With PBE0-D3(BJ)//ωB97X-D3(BJ), we obtain for gaseous OsS2⁻ (doublet, anion of: osmium disulfide) an electronic energy of the quartet relative to the doublet of 0.24 eV.